First-principles data

PBE gives the (11-20) surface of In2GaAlP4 (space group P3m1) (8.1 Å film) a surface energy of 0.5 J/m2. r2SCAN gives the (11-20) surface of TaMoC2 (space group P-6m2) (7.4 Å film) a surface energy of 3.1 J/m2.